First-principles data

compound  symmetry  method  elastic constant C11 [GPa]  elastic constant C12 [GPa]  elastic constant C13 [GPa]  elastic constant C22 [GPa]  elastic constant C23 [GPa]  elastic constant C33 [GPa]
Y2Al3Ge2  C2/m  DFT (r2SCAN)  179  50.6  29.8  155  60.7  150